LAK on r2SCAN geometries predicts that hexagonal SiC (4H, P6₃mc) with 1.3×10²¹ Al atoms/cm³ occupying 2.78% of the C positions (neutral dopants periodically arranged on quasi-cubic sites (4 Si neighbors, symmetry 3m), undoped lattice constants from r2SCAN, SOC omitted) (remark: not checked against measurements; another form is close in energy, and other methods may prefer it) has a band velocity relative to the undoped band's (corrected for the array's band folding, valence band, at the level that one hole per dopant would reach) of 0.95, a retained spectral weight of the unfolded valence band at the energy corresponding to one hole per dopant of 75 %, a share of the band on Al (valence band, at the level that one hole per dopant would reach) of 0.3 % and a share of the band on the replaced atom before doping (valence band, at the level that one hole per dopant would reach) of 1.9 %. TASK on r2SCAN geometries predicts that Si:Ga (Fd-3m, 3.12 at.% substitutional, N_Ga = 1.5×10²¹ cm⁻³) (neutral dopants on a regular lattice, r2SCAN cell of the dopant-free crystal, SOC off) (remark: not checked against measurements) has a band velocity at the Fermi surface normalized to the undoped band's (corrected for the dopant array's band folding) of 1.01, a Bloch character of the unfolded band at the Fermi energy of 81 %, a Ga band character at EF of 10 % and a projected weight of the undoped band on the atom to be replaced, at the Fermi surface of 3.1 %. HSE06 on r2SCAN geometries gives F-43m InAs with [Cd_In] = 1.1×10²¹ cm⁻³ (6.25% of In sites) (periodic doping, neutral charge state, lattice vectors held at pristine r2SCAN+rVV10 values, SOC off) (remark: not checked against measurements) a band velocity at the Fermi surface normalized to the undoped band's (corrected for the dopant array's band folding) of 1, a Bloch character of the unfolded band at the Fermi energy of 89 %, a Cd band character at EF of 3.9 % and a projected weight of the undoped band on the atom to be replaced, at the Fermi surface of 1.7 %. r²SCAN predicts that ZnO (hexagonal, P63mc) with 2.78% In occupancy on the Zn site (1.2×10²¹ cm⁻³) (neutral dopants on a regular lattice, r2SCAN cell of the dopant-free crystal, SOC off) (remark: not checked against measurements) has a band velocity at the Fermi surface normalized to the undoped band's (corrected for the dopant array's band folding) of 0.98, a Bloch character of the unfolded band at the Fermi energy of 92 %, an In band character at EF of 8.4 % and a projected weight of the undoped band on the atom to be replaced, at the Fermi surface of 1.2 %.